First-principles data

According to r2SCAN, harmonic, lanthanum yttriate (#161) has a min. optical phonon freq. at Γ (DFT-r2SCAN, neg. if imag.) of 120 cm-1, a highest Γ-point phonon frequency without LO-TO splitting (r2SCAN) of 597 cm-1, a softest cell-doubling zone-boundary phonon in r2SCAN (imaginary frequencies given as negative) of 69 cm-1, a phonon ω_min (r2SCAN, negative if imaginary, else 0) of 0 cm-1, an upper limit of the r2SCAN phonon spectrum of 597 cm-1 and a r2SCAN phonon frequency averaged over all modes of 279 cm-1.
At the r2SCAN, harmonic level, the lithium nickel hydride Li₂NiH₆ (#225) shows a min. optical phonon freq. at Γ (DFT-r2SCAN, neg. if imag.) of 214 cm-1, a highest Γ-point phonon frequency without LO-TO splitting (r2SCAN) of 2063 cm-1, a softest cell-doubling zone-boundary phonon in r2SCAN (imaginary frequencies given as negative) of 103 cm-1, a phonon ω_min (r2SCAN, negative if imaginary, else 0) of 0 cm-1, an upper limit of the r2SCAN phonon spectrum of 2077 cm-1 and a r2SCAN phonon frequency averaged over all modes of 824 cm-1.